Computed values

orthorhombic GaPd3Ba3Si2Ge6 in #42; BEEF-vdW (remark: doubtful: it includes the strain energy of another functional's geometry); mixing energy relative to BaPdSiGe2 and BaPdGaGe2 in the I4mm structure: -4.407 meV/atom